Simulation summary

With optB86b-vdW on r2SCAN geometries, we obtain for dissolved Zr in NbN (P-6m2) (rich limits set by the pure elements or spontaneous vacancies, ignoring other compounds) (remark: the same calculation in r2SCAN missed its lab check) an equilibrium activation energy of diffusion by Nb vacancies, from its most stable site (Nb-rich) of 6.45 eV and an equilibrium activation energy of diffusion by Nb vacancies, from its most stable site (N-rich) of 3.78 eV.